DFT results

Crystal	Symmetry	System	Theory	Remark	Formation energy [eV]
TiZr3S8	-	neutral Zr-site vacancy (V_Zr) in a sheet, 36-atom cell, μ_i = μ_i(pure element)	HSE06	doubtful: it includes the strain energy of another functional's geometry	6.95
Zn2HgSSe2	Pm, No. 6	neutral interstitial O (O_i), 24-atom cell, μ_i = μ_i(pure element)	r²SCAN+rVV10	-	-0.13
Li2CaHfF8	I-4	neutral H interstitial, 24-atom cell, from the pure elements	r²SCAN+rVV10	-	2.68
Sn3Ge2Si3	Pmm2	neutral Cu interstitial, 32-atom cell, from the pure elements	SevenNet-l3i5 (machine-learned potential)	-	1.16